Ba4Zn3F14 in P-62m, #189 / r²SCAN / dE_g/dP 35.2 meV/GPa / calculated dE_g/d ln V -2.47 eV / calculated a_V (lowest direct gap) -2.55 eV / bulk modulus B 70.4 GPa
Li4MnV3(PO4)4 in Pm, #6 / r2SCAN+U / V/N 11 Å³/atom
Mg16HfAl12 in R3m, #160 / r²SCAN / density of states at the Fermi level with spin-orbit coupling 0.37 per eV per atom / cohesive energy including spin-orbit coupling 2.67 eV per atom
CrRh6Ir2 in C2/m / r²SCAN / density of states at the Fermi level with spin-orbit coupling 1.06 per eV per atom / cohesive energy including spin-orbit coupling 5.39 eV per atom
KSrUBr6 in P-31c, #163 / r2SCAN+U / convex hull distance ΔE_hull 30 meV per atom / volumetric mass density 3.88 g/cm^3
BaNiSbH2 in P63/mmc, #194, Sb-121 Moessbauer spectrometry / r²SCAN / δ_IS (Sb, rel. to InSb) 0.45 mm/s / Sb quadrupole coupling constant -0.49 mm/s / V_zz(Sb) 1.12 ×10²¹ V/m² / quadrupole asymmetry parameter for antimony 0.00
AgAlSiS4 in I-4, #82 / r²SCAN / ratio of bulk to shear moduli (K/G) 2.26 / compressional wave velocity 4.74 km/s / transverse elastic wave velocity v_t 2.50 km/s / v_m 2.80 km/s / Debye temperature 297 K / minimum lattice thermal conductivity 0.69 W/m·K
Y3MgRhIr2Zn2 in Amm2, #38 / r²SCAN / average Y Bader charge 1.67 e / average Mg Bader charge 1.47 e / average Rh Bader charge -1.85 e / average Ir Bader charge -2.23 e / average Zn Bader charge -0.09 e